Q: What does r2SCAN+D3(BJ) give for a neutral Sb vacancy in AgSnSb [F-43m] (24-atom cell, from the pure elements) (remark: doubtful: it includes the strain energy of another functional's geometry)?
A: The defect formation energy is 1.03 eV.

Task: estimate the PBEsol+DMFT result for 1T-PdS₂ [P3̄m1].
Answer: largest lasting moment of a d shell in the paramagnet 0.041 μB, largest instantaneous moment of a d shell 1.013 μB and mass enhancement of the quasiparticles 1.039